Simulation summary

| formula | case | theory | result |
|---|---|---|---|
| rock-salt AlN co-doped with 12.5 at.% Sr and 12.5 at.% Ti (cation basis) | zero external stress, random alloy modelled by one Al<sub>36</sub>Sr<sub>6</sub>Ti<sub>6</sub>N<sub>48</sub> SQS | r2SCAN+rVV10 | effective coordination number of Al 4.8; mean bond length of Al 1.997 Å; effective coordination number of Ti 4.6; mean bond length of Ti 2.019 Å; effective coordination number of Sr 6.0; mean bond length of Sr 2.457 Å |
| Al<sub>0.67</sub>Sc<sub>0.33</sub>N in the zinc blende structure with zinc occupying 4.17% of the cation sites and oxygen 4.17% of the anion sites | zero external stress, random alloy modelled by one Al<sub>30</sub>Sc<sub>16</sub>Zn<sub>2</sub>N<sub>46</sub>O<sub>2</sub> SQS | r2SCAN+rVV10 | effective coordination number of Al 4.0; mean bond length of Al 1.908 Å; effective coordination number of Sc 4.0; mean bond length of Sc 2.068 Å; effective coordination number of Zn 3.7; mean bond length of Zn 2.024 Å |